DFT results

Task: estimate the r²SCAN result for a (11-20)-oriented surface of AgRu [R-3m] (5.4 Å film).
Answer: work function 4.4 eV

Task: estimate the r²SCAN result for a (110)-oriented surface of HfIrCuAl [F-43m] (8.8 Å film).
Answer: work function 4.2 eV

Q: What does GGA-PBEsol give for a (101)-oriented surface of Ti3Sb [I4/mcm] (4.6 Å film)?
A: The work function is 3.8 eV.

Task: estimate the HISS result for a (110)-oriented surface of Co4Ga3Al [P4/mmm] (8.0 Å film).
Answer: work function 4.7 eV

Task: estimate the r²SCAN result for a (110)-oriented surface of Ta3Nb4 [I4/mmm] (7.0 Å film).
Answer: work function 4.7 eV

Q: What does GGA-PBEsol give for a (110)-oriented film of CrIr4 (about 8 Å thick ({210} on the underlying cubic axes))?
A: The work function is 5.1 eV.

Q: What does HISS give for a (100)-oriented surface of vanadium monoxide [P4/nmm] (12.6 Å film)?
A: The work function is 3.0 eV.

Q: What does HSE give for a (10-10)-oriented surface of CoMoAs2 [P6_3/mmc] (5.9 Å film)?
A: The work function is 4.9 eV.

Q: What does optB88-vdW give for the (11-20) surface of HfPd2P2 [P-3m1] (7.8 Å film)?
A: The work function is 5.0 eV.

Task: estimate the GGA-PBEsol result for a (110)-oriented surface of Pt5NiCu4 [P4/mmm] (5.8 Å film).
Answer: work function 5.4 eV

Q: What does GGA-PBEsol give for a (110)-oriented surface of Mo2RhNi [Pmmm] (4.4 Å film)?
A: The work function is 5.0 eV.

Q: What does LDA give for a (100)-oriented film of iridium oxide (about 9 Å thick)?
A: The work function is 6.5 eV.

Q: What does BEEF-vdW give for the (010) surface of PtSbAs [P21/c] (9.4 Å film)?
A: The work function is 5.0 eV.

Task: estimate the GGA-PBEsol result for a (100)-oriented surface of Hf2CrSi2 [P4/mbm] (6.4 Å film).
Answer: work function 3.9 eV

Task: estimate the TASK result for a (100)-oriented surface of CrPd2Au6 [C2/m] (11.5 Å film) (remark: not the ground state).
Answer: work function 4.6 eV

Task: estimate the SOGGA result for a (010)-oriented surface of MgPd3P [P2_1/m] (3.9 Å film).
Answer: work function 4.5 eV